DFT-r2SCAN gives Sn at the Σ7 (321)[-111] symmetric tilt grain boundary in bcc Mo (one solute atom per 0.93 nm²) (remark: not checked against measurements) a surface binding energy of the solute relative to a substitutional site in bulk Mo, negative for binding, for the site inherited from the cleaved boundary of -2.12 eV.